Simulation summary

r²SCAN run on Ca2Au2In (P4/mbm) finished: V_zz at the Ca nucleus = 1.64 ×10²¹ V/m², η_Q(Ca) = 0.19, magnitude of the Ca quadrupole coupling constant = 1.62 MHz, highest nuclear quadrupole resonance frequency of calcium = 0.346 MHz, V_zz at the In nucleus = 8.30 ×10²¹ V/m², η_Q(In) = 0.00
r²SCAN run on LaPtBN (P4/nmm) finished: V_zz at the La nucleus = -8.62 ×10²¹ V/m², η_Q(La) = 0.00, magnitude of the La quadrupole coupling constant = 42.9 MHz, highest nuclear quadrupole resonance frequency of lanthanum = 9.20 MHz, V_zz at the B nucleus = -1.69 ×10²¹ V/m², η_Q(B) = 0.00
r²SCAN run on AgScS2 (R3m) finished: V_zz at the Ag nucleus = -8.84 ×10²¹ V/m², η_Q(Ag) = 0.00, V_zz at the Sc nucleus = 0.10 ×10²¹ V/m², η_Q(Sc) = 0.00, magnitude of the Sc quadrupole coupling constant = 0.531 MHz, highest nuclear quadrupole resonance frequency of scandium = 0.114 MHz
r²SCAN run on LaYIr (C2/m) finished: V_zz at the La nucleus = 12.6 ×10²¹ V/m², η_Q(La) = 0.02, magnitude of the La quadrupole coupling constant = 62.9 MHz, highest nuclear quadrupole resonance frequency of lanthanum = 13.5 MHz, V_zz at the Y nucleus = -1.16 ×10²¹ V/m², η_Q(Y) = 0.63
r²SCAN+rVV10 run on Y2Se2S (C2/m) finished: V_zz at the S nucleus = -0.55 ×10²¹ V/m², η_Q(S) = 0.99, magnitude of the S quadrupole coupling constant = 0.921 MHz, highest nuclear quadrupole resonance frequency of sulfur = 0.531 MHz
r²SCAN+rVV10 run on Cs3GdO3 (C2/m) finished: V_zz at the Gd nucleus = 25.9 ×10²¹ V/m², η_Q(Gd) = 0.46, magnitude of the Gd quadrupole coupling constant = 795 MHz, highest nuclear quadrupole resonance frequency of gadolinium = 412 MHz
r²SCAN run on Pd2PtCu (Cmcm) finished: V_zz at the Pd nucleus = -0.92 ×10²¹ V/m², η_Q(Pd) = 0.45, magnitude of the Pd quadrupole coupling constant = 14.7 MHz, highest nuclear quadrupole resonance frequency of palladium = 4.26 MHz, V_zz at the Cu nucleus = -0.37 ×10²¹ V/m², η_Q(Cu) = 0.47
r²SCAN+U run on MnRh2O4 (Fd-3m) finished: V_zz at the Mn nucleus = 0.00 ×10²¹ V/m², V_zz at the Rh nucleus = -2.21 ×10²¹ V/m², η_Q(Rh) = 0.00, V_zz at the O nucleus = -1.42 ×10²¹ V/m², η_Q(O) = 0.00, magnitude of the O quadrupole coupling constant = 0.880 MHz
r²SCAN run on In(SH)S (Pmn21) finished: V_zz at the In nucleus = 5.66 ×10²¹ V/m², η_Q(In) = 0.77, magnitude of the In quadrupole coupling constant = 106 MHz, highest nuclear quadrupole resonance frequency of indium = 16.7 MHz, V_zz at the H nucleus = 1.56 ×10²¹ V/m², η_Q(H) = 0.03
r²SCAN run on Na2BiSbS4 (P2/m) finished: V_zz at the Bi nucleus = 3.65 ×10²¹ V/m², η_Q(Bi) = 0.10, magnitude of the Bi quadrupole coupling constant = 37.2 MHz, highest nuclear quadrupole resonance frequency of bismuth = 6.19 MHz, V_zz at the Sb nucleus = 1.49 ×10²¹ V/m², η_Q(Sb) = 0.21
r²SCAN run on YTaGa (P4/nmm) finished: V_zz at the Ga nucleus = -1.78 ×10²¹ V/m², η_Q(Ga) = 0.00, magnitude of the Ga quadrupole coupling constant = 7.37 MHz, highest nuclear quadrupole resonance frequency of gallium = 3.68 MHz
r²SCAN run on Hf2Ti3As2 (C2/m) finished: V_zz at the Hf nucleus = -14.5 ×10²¹ V/m², η_Q(Hf) = 0.09, magnitude of the Hf quadrupole coupling constant = 1184 MHz, highest nuclear quadrupole resonance frequency of hafnium = 254 MHz, V_zz at the As nucleus = 5.39 ×10²¹ V/m², η_Q(As) = 0.72
r²SCAN run on ScInS2 (R3m) finished: V_zz at the Sc nucleus = 0.20 ×10²¹ V/m², η_Q(Sc) = 0.00, magnitude of the Sc quadrupole coupling constant = 1.08 MHz, highest nuclear quadrupole resonance frequency of scandium = 0.231 MHz, V_zz at the In nucleus = -3.33 ×10²¹ V/m², η_Q(In) = 0.00
r²SCAN+rVV10 run on C16H15ClN2O6 (P-1) finished: V_zz at the Cl nucleus = 37.3 ×10²¹ V/m², η_Q(Cl) = 0.24, magnitude of the Cl quadrupole coupling constant = 73.6 MHz, highest nuclear quadrupole resonance frequency of chlorine = 37.1 MHz
r²SCAN run on TbNiZn (P-62m) finished: V_zz at the Zn nucleus = 1.66 ×10²¹ V/m², η_Q(Zn) = 0.94, magnitude of the Zn quadrupole coupling constant = 4.88 MHz, highest nuclear quadrupole resonance frequency of zinc = 1.30 MHz
r²SCAN+rVV10 run on RbCdRhBr6 (P312) finished: V_zz at the Rh nucleus = 0.99 ×10²¹ V/m², η_Q(Rh) = 0.00, V_zz at the Br nucleus = 35.2 ×10²¹ V/m², η_Q(Br) = 0.72, magnitude of the Br quadrupole coupling constant = 263 MHz, highest nuclear quadrupole resonance frequency of bromine = 142 MHz
r²SCAN run on BaSc2Pt2 (I4/mmm) finished: V_zz at the Ba nucleus = 5.63 ×10²¹ V/m², η_Q(Ba) = 0.00, magnitude of the Ba quadrupole coupling constant = 32.2 MHz, highest nuclear quadrupole resonance frequency of barium = 16.1 MHz, V_zz at the Sc nucleus = 2.99 ×10²¹ V/m², η_Q(Sc) = 0.00
r²SCAN run on SrMgPd (P-62m) finished: V_zz at the Sr nucleus = -2.24 ×10²¹ V/m², η_Q(Sr) = 0.51, magnitude of the Sr quadrupole coupling constant = 16.5 MHz, highest nuclear quadrupole resonance frequency of strontium = 2.69 MHz, V_zz at the Mg nucleus = 0.66 ×10²¹ V/m², η_Q(Mg) = 0.66
r²SCAN run on RhAu2In2Bi2 (C2/m) finished: V_zz at the Rh nucleus = -4.42 ×10²¹ V/m², η_Q(Rh) = 0.99, V_zz at the In nucleus = 15.9 ×10²¹ V/m², η_Q(In) = 0.64, magnitude of the In quadrupole coupling constant = 297 MHz, highest nuclear quadrupole resonance frequency of indium = 47.8 MHz
r²SCAN run on VFeAu (I4mm) finished: V_zz at the V nucleus = 0.50 ×10²¹ V/m², η_Q(V) = 0.00, magnitude of the V quadrupole coupling constant = 0.635 MHz, highest nuclear quadrupole resonance frequency of vanadium = 0.136 MHz, V_zz at the Fe nucleus = 0.20 ×10²¹ V/m², η_Q(Fe) = 0.00
r²SCAN run on Mn4FeGa (C2/m) finished: V_zz at the Fe nucleus = -2.08 ×10²¹ V/m², η_Q(Fe) = 0.77, V_zz at the Ga nucleus = -2.76 ×10²¹ V/m², η_Q(Ga) = 0.26, magnitude of the Ga quadrupole coupling constant = 11.4 MHz, highest nuclear quadrupole resonance frequency of gallium = 5.76 MHz
r²SCAN run on CaPdGaGe2 (I4mm) finished: V_zz at the Ca nucleus = 1.02 ×10²¹ V/m², η_Q(Ca) = 0.00, magnitude of the Ca quadrupole coupling constant = 1.00 MHz, highest nuclear quadrupole resonance frequency of calcium = 0.215 MHz, V_zz at the Pd nucleus = -1.72 ×10²¹ V/m², η_Q(Pd) = 0.00
r²SCAN run on YNiSiC (P4/nmm) finished: V_zz at the Y nucleus = 5.27 ×10²¹ V/m², η_Q(Y) = 0.00, V_zz at the Ni nucleus = -0.45 ×10²¹ V/m², η_Q(Ni) = 0.00, magnitude of the Ni quadrupole coupling constant = 1.75 MHz, highest nuclear quadrupole resonance frequency of nickel = 0.874 MHz
r²SCAN run on Sr4NiZn3 (Pmm2) finished: V_zz at the Ni nucleus = 1.71 ×10²¹ V/m², η_Q(Ni) = 0.06, magnitude of the Ni quadrupole coupling constant = 6.69 MHz, highest nuclear quadrupole resonance frequency of nickel = 3.35 MHz